Calculations on Cr₂Li₂O₇ (C2/c) with GW (G0W0@r2SCAN) yield a calculated E_gap of 4.81 eV.

Calculations on AlTb₃S₆ (Cmc2₁) with HSE06 (remark: 4f levels left out) yield a calculated E_gap of 3.11 eV.

With HSE06, we obtain for ZnK₂Si₂O₆ (C222₁) a calculated E_gap of 5.91 eV.

Calculations on Hg₂MgSe₃ (Imm2) with HSE06 yield a calculated E_gap of 0.93 eV.

With r2SCANh, we obtain for montroydite (HgO) a calculated E_gap of 2.40 eV. In the lab, it shows a band gap of 1.9 eV (montroydite).

Calculations on AlRbP (C2/m) with G0W0 with spin-orbit coupling yield a calculated E_gap of 1.50 eV.

Calculations on Sc11Nb3O24 (P1) with HSE06 yield a calculated E_gap of 4.80 eV.

With r2SCAN+rVV10, we obtain for Hg₂GeSiP₄ (I-4) a calculated E_gap of 1.04 eV.